Computed values

formula	space group	system	theory	remark	total magnetic moment per atom [μB/atom]
RhZrSr3O7	No. 107	-	PBEsol	-	0.1
Co11Rh	No. 25	at 20 GPa	PBEsol	-	1.4
CoGaO3	No. 221	on the lattice of InCoO3	r2SCAN	doubtful	0.4
RuH3	No. 167	-	PBE	-	0.1
Ga2Pd2Sm	No. 139	+1% biaxial strain in the (110) plane	LDA (VWN)	-	1.2
Nb2VN3	Immm	at 4.5 GPa	PBE	-	0.2
FeLi2Ge2O6	No. 43	-	PBE+U	-	0.4
MnCa6N5	No. 193	spins ferromagnetic	r2SCAN	-	0.2